Calculations on rhombohedral Bi2Te2Se (R-3m, rhombohedral) (-4.5% biaxial strain in the (0001) plane, other dimensions held) with GFN1-xTB (tight binding) yield an energy relative to the unstrained cell of 59.12 meV/atom and a mean in-plane stress, positive in tension of -8.329 GPa. Calculations on hexagonal ordered Zr0.5Ti0.5N (P-6m2, hexagonal) with DFT (LDA) (remark: doubtful) yield a mean Fermi velocity of 4.126 10⁵ m/s. With DFT (PBE), we obtain for tetragonal Pb2TiCrO6 (P4/mmm, tetragonal) (on the lattice of Ca2TiCrO6) a mean distance to the nearest neighbour of 2.063 Å and a mean distance from the Pb site to its 12 nearest neighbours of 2.711 Å. Calculations on monoclinic LiIn5Te8 (C2, monoclinic) with DFT (r2SCAN) yield a hole mass (harmonic mean over directions) of 0.290 m_e. Calculations on RuNiAl4 (R-3m) with DFT (PBEsol) yield a volume of 15.7 Å³ per atom. Calculations on monoclinic ordered Hg0.5Zn0.5S (Cm, monoclinic) (-3% uniaxial strain along [010]) with DFT (r2SCAN) yield a lattice constant a of 14.88 Å, a lattice constant b of 3.849 Å, a lattice constant c of 9.717 Å, a density of 6.122 g/cm³, a mean distance to the nearest neighbour of 2.406 Å and a shortest distance from Hg to its first shell of neighbours of 2.509 Å. With HSE06@PBE, we obtain for monoclinic WMo3S4Se4 (Pm, monoclinic) (-1% biaxial strain in the (001) plane) a calculated smallest direct gap of 1.554 eV. Calculations on tetragonal ordered Ge0.5Si2.5N4 (I-4, tetragonal) (-1% biaxial strain in the (110) plane) with HSE06@PBE yield a calculated band gap of 5.20 eV. Calculations on tetragonal ordered HgS0.5Se0.5 (P-4m2, tetragonal) (-0.5% biaxial strain in the (001) plane) with MACE-MPA-0 (machine-learned potential) yield a lowest optical phonon at the zone centre (negative if imaginary) of 16.14 cm⁻¹. With DFT (PBEsol), we obtain for trigonal Cd2ZnSe3 (P3m1, trigonal) a mean electron effective mass of 0.06 electron masses. Calculations on a two-dimensional crystal of ordered MoS0.5Se1.5 (+3% uniaxial strain along a shortest lattice vector, other dimensions held) with DFT (PBEsol) yield a mean distance to the nearest neighbour of 2.454 Å, a height between the outermost atoms of 3.345 Å, a shortest distance from S to its first shell of neighbours of 2.386 Å and a longest distance from S to its first shell of neighbours of 2.413 Å. Calculations on IrO2 (P42/mnm) (+1.5% biaxial strain in the (001) plane, other dimensions held) with vdW-DF-C09 yield a lowest optical phonon at the zone centre (negative if imaginary) of 170.0 cm⁻¹. With DFT (PBE), we obtain for Fe3CoPt4Mn4 (Pmm2) a formation energy of -0.06 eV per atom. With DFT (PBEsol), we obtain for orthorhombic SrHfMo2P6 (Pma2, orthorhombic) (+1.5% biaxial strain in the (001) plane) a density of states within about 0.4 eV of the Fermi level of 0.431 states/eV per atom, an energy relative to the unstrained cell of 5.508 meV/atom and a mean in-plane stress, positive in tension of 3.356 GPa. Calculations on cubic ordered In0.75Ga0.25P (P-43m, cubic) with DFT (PBEsol) yield a shear modulus (Hill average) of 35.73 GPa, a Young's modulus (Hill average) of 91.68 GPa, an elastic constant C11 of 102.3 GPa, an elastic constant C12 of 54.52 GPa and an elastic constant C44 of 46.80 GPa. With DFT (PBEsol), we obtain for hexagonal BaSr2Cl6 (P-6, hexagonal) (-4.5% biaxial strain in the (0001) plane) a mean electron effective mass of 0.55 electron masses. Calculations on orthorhombic PdSeS (Pca21, orthorhombic) with rev-vdW-DF2 (remark: without LO-TO splitting) yield a highest zone-center phonon frequency of 354 cm⁻¹. Calculations on orthorhombic Hg2ZnTe3 (Imm2, orthorhombic) (-0.75% uniaxial strain along [100]) with DFT (PBE) yield an energy relative to the unstrained cell of 0.265 meV/atom and a uniaxial stress, positive in tension of -0.313 GPa. Calculations on tetragonal In4PbTe3 (I4/mcm, tetragonal) with DFT (r2SCAN) yield a density of 6.940 g/cm³, a mean distance to the nearest neighbour of 3.187 Å, a lattice constant a of 8.824 Å, a lattice constant c of 12.90 Å and a mean distance from the In site to its 9 nearest neighbours of 3.453 Å. With MACE-MPA-0 (machine-learned potential), we obtain for rhombohedral Fe2NF (R-3m, rhombohedral) (remark: without LO-TO splitting) a highest zone-center phonon frequency of 438 cm⁻¹. With PBE+D3(BJ), we obtain for rhombohedral AsSbSTe2 (R3m, rhombohedral) (at 3 GPa) a change in volume of -5.711 %. Calculations on hexagonal AlC (P63/mmc, hexagonal) with DFT (PBEsol) yield a density of states within about 0.2 eV of the Fermi level of 0.485 states/eV per atom and a mean Fermi velocity of 4.867 10⁵ m/s. With revPBE, we obtain for monoclinic H2CdGeO4 (Pm, monoclinic) (+1% biaxial strain in the (001) plane) a calculated band gap of 1.32 eV. With DFT (PBE), we obtain for hexagonal dipotassium disulfide (P-62m, hexagonal) a calculated smallest direct gap of 1.801 eV. With WC, we obtain for TiO (P63/mmc) a density of states within about 0.2 eV of the Fermi level of 0.183 states/eV per atom, a mean Fermi velocity of 1.979 10⁵ m/s and an energy relative to the C2/m structure of 51.85 meV/atom. With SCAN, we obtain for rhombohedral ordered Sn0.25Si0.75 (R3m, rhombohedral) (+1.5% uniaxial strain along [0001]) an energy relative to the unstrained cell of 2.529 meV/atom and a uniaxial stress, positive in tension of 2.339 GPa. With PET-OMat-S (machine-learned potential), we obtain for cubic Li2AuSn (F-43m, cubic) a lowest optical phonon at the zone centre (negative if imaginary) of 108.6 cm⁻¹. With DFT (PBEsol), we obtain for orthorhombic SnSrHfTiO6 (Pmm2, orthorhombic) (remark: doubtful) a lattice constant c of 4.205 Å. Calculations on CaCu5-type ThIr5 with WC yield a density of states within about 0.2 eV of the Fermi level of 1.095 states/eV per atom. With revPBE, we obtain for hexagonal YRu3Si2 (P6/mmm, hexagonal) (on the lattice of YRu3Al2) a calculated band gap of 0.00 eV. With rSCAN, we obtain for monoclinic NbVO5 (Cm, monoclinic) (+1.6% biaxial strain in the (001) plane) (remark: doubtful) a mean electron effective mass of 2.56 electron masses. With GLLB-SC, we obtain for a two-dimensional crystal of PtSSe a hole mass (harmonic mean over directions) of 1.201 m_e.